- TaNiBe2B2 in Cmmm: r2SCAN volume 9 Å³ per atom